Computed values

1. FeGe₂La₆S₁₄ [P3, no. 143]: DFT (r2SCAN) 1D u_rms(La) at 298 K 0.091 Å, 1D u_rms(Fe) at 298 K 0.112 Å, 1D u_rms(Ge) at 298 K 0.087 Å, 1D u_rms(S) at 298 K 0.097 Å